DFT results

With LAK on r²SCAN geometries, we obtain for an O atom (bonded to 2 In, 1 Ga and 1 Zn; 2.69 Å from the defect) at an O vacancy holding one H (charge -1; as H on metal; the missing O was bonded to 2 In and 1 Ga; nearest metals Ga at 1.6 Å, In at 2.1 Å, In at 2.7 Å, Ga at 3.5 Å and Ga at 3.6 Å) in amorphous InGaZnO4 (cooled at 270 K/ps) (remark: such values missed their lab check; a learned potential made the glass; it may ionize in a larger cell; metals trap two of the electrons, and in HSE06 such forms are almost never as stable as charge +1) a NQCC C_Q for ¹⁷O of 3.40 MHz.